Computed values

Within SevenNet-l3i5 (machine-learned potential), rhombohedral NbCuO<sub>3</sub> [R-3c] (-1% uniaxial strain along [11-20]) is found to have a strain energy of 0.463 meV atom⁻¹ and a uniaxial stress σ (positive in tension) of -1.276 GPa. An atomically thin sheet of Bi<sub>2</sub>S<sub>3</sub> (bismuth sulphide) was studied in PBEsol, where its CBM effective mass equals 0.14 m₀.